Computed values

TiPt3Ag2 in Cmmm | r²SCAN+SOC | energy of formation: -0.42 eV per atom
B2 NiTi | RPA@r²SCAN (remark: doubtful: it includes the strain energy of another functional's geometry) | energy of formation: -0.32 eV per atom [observed: formation enthalpy -67 kJ/mol, or -0.347 eV/atom (B2)]